Computed values

Compound, Theory, Result
"film of tetragonal SrHBr(001) on cubic K2Pt(110), coincidence cell 2", r²SCAN+rVV10 with HSE06 band edges, ΔE_v (SrHBr relative to K2Pt) -2.62 eV; ΔE_c (SrHBr relative to K2Pt) 0.331 eV
film of tetragonal Rb2HgO2(001) on cubic CaSe(100), r²SCAN+rVV10 with HSE06 band edges, ΔE_v (Rb2HgO2 relative to CaSe) -2.58 eV; ΔE_c (Rb2HgO2 relative to CaSe) -2.03 eV
film of tetragonal MnF2(110) on tetragonal FeF2(110), r²SCAN+rVV10 with HSE06 band edges, ΔE_v (MnF2 relative to FeF2) -1.79 eV; ΔE_c (MnF2 relative to FeF2) -0.680 eV
"film of cubic perovskite KMgH3(110) on rhombohedral B(11-20), coincidence cell 2", r²SCAN+rVV10 with HSE06 band edges, ΔE_v (KMgH3 relative to B) -1.68 eV; ΔE_c (KMgH3 relative to B) -0.122 eV